When BH2OC(CH3)(CHC(CH3)(O))/Mo(111) is calculated with detailed balance with unit sticking on rev-vdW-DF2 (remark: this method missed its lab check on binding energies), the log10 of the desorption rate constant in s⁻¹ (200 °C) is -14.4, the log10 of the desorption rate constant in s⁻¹ (300 °C) is -8.6 and the log10 of the desorption rate constant in s⁻¹ (400 °C) is -4.5. When CH3Cl on Co/Si-terminated CoSi2(110) is calculated with detailed balance with unit sticking on r²SCAN+rVV10//rev-vdW-DF2 (remark: the same calculation in rev-vdW-DF2 missed its lab check on binding energies), the log10 of the desorption rate constant in s⁻¹ (200 °C) is 9.2, the log10 of the desorption rate constant in s⁻¹ (300 °C) is 10.1 and the log10 of the desorption rate constant in s⁻¹ (400 °C) is 10.8. When AlH2Cp adsorbed on Al/Ir-terminated IrAl(110) is calculated with detailed balance with unit sticking on RPBE//rev-vdW-DF2 (remark: the same calculation in rev-vdW-DF2 missed its lab check on binding energies; a bond is so stretched that an adsorbate may be little more than its pieces), the log10 of the desorption rate constant in s⁻¹ (200 °C) is -7.2, the log10 of the desorption rate constant in s⁻¹ (300 °C) is -2.5 and the log10 of the desorption rate constant in s⁻¹ (400 °C) is 0.7. We ran detailed balance with unit sticking on optB88-vdW//rev-vdW-DF2 on CH2CCH2(ads) on Co(0001) (remark: the same calculation in rev-vdW-DF2 missed its lab check on binding energies; the program warned about an electronic state) and found that its log10 of the desorption rate constant in s⁻¹ (200 °C) is -0.2, its log10 of the desorption rate constant in s⁻¹ (300 °C) is 2.8 and its log10 of the desorption rate constant in s⁻¹ (400 °C) is 4.9.